Computed values

With r2SCAN+U, we obtain for tetragonal VSiO(PO4)2 (space group P4/ncc, No. 130) a modulus of rigidity (G) of 48 GPa and a Young's modulus of 99 GPa.
Calculations on trigonal Li7Hf14N18 (space group P-3, No. 147) with DFT-r2SCAN yield a modulus of rigidity (G) of 104 GPa and a Young's modulus of 257 GPa.
Experimentally, CrN (Fm-3m) has a Young's modulus of 400 GPa (298 K). Calculations on rock-salt CrN (space group Fm-3m) with r2SCAN+rVV10 yield a modulus of rigidity (G) of 196 GPa and a Young's modulus of 475 GPa.
With DFT-PBEsol, we obtain for tetragonal Pd5Hg2Sn (space group P4/mmm, No. 123) a modulus of rigidity (G) of 53 GPa and a Young's modulus of 143 GPa.